{"compound": "4H-silicon carbide", "space_group": "#186", "system": "Pt-on-Si substitution (Pt_Si), 4H polytype, charge +1, spin 1/2, on the hexagonal site of Si, about Cs symmetry, nucleus: C with 3 Si at 1.88 to 1.91 Å and 1 Pt at 2.01 Å, 2.01 Å from the atom with the most spin, mean of 2 alike", "method": "DD-PBE0 on HSE06 geometries", "¹³C isotropic hyperfine parameter a_iso [MHz]": 3.38, "dipolar ¹³C hyperfine coupling constant T (A∥ = a_iso + 2T) [MHz]": 7.94, "atomic spin population (Voronoi partitioning) [electrons]": 0.077}